DFT results

r2SCAN meta-GGA gives fergusonite gadolinium niobate a directionally averaged hole effective mass (harmonic mean) of 1.664 m0 and a maximum site-projected spin moment of 6.880 μB.
GGA-PBEsol gives BaSrTa2N2O4 (Cm) a directionally averaged hole effective mass (harmonic mean) of 0.405 m0 and a median optical transition energy E_med of 4.453 eV.
optB88-vdW predicts that a sheet of ZrPt2S2Se4 (Cm) (4 layers) has a directionally averaged hole effective mass (harmonic mean) of 2.403 m0.
GGA-PBEsol gives Lu4S5O3 (Cm, #8) a directionally averaged hole effective mass (harmonic mean) of 1.151 m0, a polycrystalline shear modulus in the Voigt-Reuss-Hill approximation of 28.62 GPa, a Young's modulus (Voigt–Reuss–Hill average) of 77.26 GPa, a maximum zone-centre vibrational frequency of the computational cell of 723.2 cm-1, a Poisson's ratio (Voigt–Reuss–Hill average) of 0.350 and a longitudinal sound velocity vl (polycrystalline) of 4.255 km s⁻¹.
OFR2 gives Ag4Bi3SbO4S4 (I4mm) a directionally averaged hole effective mass (harmonic mean) of 0.479 m0.
MS0 gives In2GaB7N10 (P1) (remark: doubtful) a directionally averaged hole effective mass (harmonic mean) of 1.222 m0.
TM gives Sr2MgBi2 (Cmc2_1, #36) a directionally averaged hole effective mass (harmonic mean) of 0.398 m0.
GGA-PBEsol gives SrGaTaO5 (C2/c, #15) a directionally averaged hole effective mass (harmonic mean) of 2.490 m0, a polycrystalline shear modulus in the Voigt-Reuss-Hill approximation of 49.63 GPa, a Young's modulus (Voigt–Reuss–Hill average) of 129.8 GPa, a Poisson's ratio (Voigt–Reuss–Hill average) of 0.307 and a longitudinal sound velocity vl (polycrystalline) of 5.282 km s⁻¹.
GGA-PBEsol predicts that MgZn3Ag2F10 (Cm, #8) (remark: doubtful) has a directionally averaged hole effective mass (harmonic mean) of 4.208 m0.
r²SCAN+rVV10 gives LiAgMoO4 (I-4, #82) (remark: doubtful) a directionally averaged hole effective mass (harmonic mean) of 3.401 m0.
GAM gives AgAlSeS (I212121) a directionally averaged hole effective mass (harmonic mean) of 1.268 m0 and a maximum zone-centre vibrational frequency of the computational cell of 397.0 cm-1.
MS-PBEl predicts that Sn4RuP4 (P1, #1) (remark: doubtful) has a directionally averaged hole effective mass (harmonic mean) of 0.857 m0.
PBEsol+U gives Rb2NiSb2 (Cmcm, #63) (remark: doubtful) a directionally averaged hole effective mass (harmonic mean) of 1.167 m0.
r2SCAN meta-GGA predicts that Li2Ta5NbO16 (Pc, #7) (remark: doubtful) has a directionally averaged hole effective mass (harmonic mean) of 2.267 m0.
r2SCAN meta-GGA gives LiTaIrAl (F-43m, #216) a directionally averaged hole effective mass (harmonic mean) of 0.299 m0.
GGA-PBEsol gives MgCd3S2Te2 (Cm, #8) (remark: doubtful) a directionally averaged hole effective mass (harmonic mean) of 0.244 m0.
rev-vdW-DF2 predicts that a nanosheet of SnZnSSe (R3m, #160) (3 ML) has a directionally averaged hole effective mass (harmonic mean) of 1.709 m0.
r2SCAN meta-GGA gives BaNiO2 (P3121) a directionally averaged hole effective mass (harmonic mean) of 1.852 m0, a polycrystalline shear modulus in the Voigt-Reuss-Hill approximation of 34.33 GPa, a Young's modulus (Voigt–Reuss–Hill average) of 91.80 GPa, a c11 of 132.6 GPa, a c12 of 74.25 GPa and a c13 of 73.11 GPa.
MGGAC gives ordered HfS1.5Se0.5 (Pm, #6) a directionally averaged hole effective mass (harmonic mean) of 0.390 m0.
r²SCAN+D3(BJ) gives a sheet of PbMn2Br6 (C2/m) (1 layer) (remark: doubtful) a directionally averaged hole effective mass (harmonic mean) of 0.894 m0.
GGA-PBEsol gives LiZrRhSn (F-43m) a directionally averaged hole effective mass (harmonic mean) of 0.941 m0, a polycrystalline shear modulus in the Voigt-Reuss-Hill approximation of 72.61 GPa, a Young's modulus (Voigt–Reuss–Hill average) of 185.2 GPa, a c11 of 202.1 GPa and a c12 of 105.0 GPa.
TM gives Cs3F2Cl (P-3m1, #164) (remark: doubtful) a directionally averaged hole effective mass (harmonic mean) of 3.951 m0.
r²SCAN+rVV10 predicts that ordered GeSe0.75Te0.25 (P2_1/m, #11) has a directionally averaged hole effective mass (harmonic mean) of 0.455 m0.
TASK predicts that MgGa2SeSTe2 (P1, #1) (remark: doubtful) has a directionally averaged hole effective mass (harmonic mean) of 0.903 m0.
rVV10 gives CaHfBr6 (Pmma, #51) (remark: doubtful) a directionally averaged hole effective mass (harmonic mean) of 1.135 m0.
r2SCAN meta-GGA gives CdAlSbS (R3m) a directionally averaged hole effective mass (harmonic mean) of 0.229 m0.
GGA-PBEsol gives SrPtO3 (R-3, #148) a directionally averaged hole effective mass (harmonic mean) of 4.501 m0, a polycrystalline shear modulus in the Voigt-Reuss-Hill approximation of 35.96 GPa, a Young's modulus (Voigt–Reuss–Hill average) of 98.96 GPa, a c11 of 191.5 GPa and a c12 of 144.0 GPa.
GLLB-SC gives ordered W0.5Mo0.5S2 (Pc, #7) a directionally averaged hole effective mass (harmonic mean) of 0.811 m0.
r2SCAN meta-GGA gives Mg2Hg2Te3Se (Pm) a directionally averaged hole effective mass (harmonic mean) of 0.424 m0, a polycrystalline shear modulus in the Voigt-Reuss-Hill approximation of 14.45 GPa, a Young's modulus (Voigt–Reuss–Hill average) of 38.78 GPa, a mixing energy relative to MgHgTe2 and MgHgSe2 in the Pmn21 structure of -11.77 meV atom⁻¹, a Poisson's ratio (Voigt–Reuss–Hill average) of 0.342 and a longitudinal sound velocity vl (polycrystalline) of 3.221 km s⁻¹.
HISS predicts that Sc2CrH6 (Fm-3m, #225) (remark: doubtful) has a directionally averaged hole effective mass (harmonic mean) of 3.079 m0.
r²SCAN+rVV10 gives AcScTeO6 (P312) a directionally averaged hole effective mass (harmonic mean) of 1.651 m0.
HSE12+SOC predicts that a nanosheet of BaSbSe2F (P2_1/c, #14) (layer count 1) (remark: doubtful) has a directionally averaged hole effective mass (harmonic mean) of 0.988 m0.